Calculated properties

At the r²SCAN on r²SCAN+rVV10 geometries level, a surface Ta atom (bonded to 2 H and 10 Ta, and to P of the adsorbate; 0.2 Å above the adsorbate-free surface's top heavy atom) beside reacted PH3 (split into P (on Ta) and 3 × H (on Ta)) on Ta(110) (clean surface) (coverage = 0.81/nm2) (remark: other products may be lower) shows an atoms-in-molecules (AIM) charge on Ta in the ground state of 0.48 e and a Ta Bader charge (core-hole state, incl. hole charge) of -0.20 e.

At the r2SCAN level, tantalum at the hafnium position in HfC [Fm-3m] shows a net Bader charge of tantalum of 2.08 e, a μ(Ta) of 0 μ_B, a V_rel of -3.4 Å³ and a shortest Ta-C interatomic distance of 2.27 Å.

According to r²SCAN on r²SCAN+rVV10 geometries, a Ta atom (bonded to 5 F, and to 3 O of the surface) of intact adsorbed TaF5 on clean (0001)-oriented α-Al2O3 surface (coverage = 0.73/nm2) (remark: less sure, as electrons probably drifted into a level that the hole pulls down) has a Ta Bader charge (core-hole state, incl. hole charge) of 2.94 e and an adsorbate Bader electron gain in the core-hole state (overstates charge transfer) of 0.64.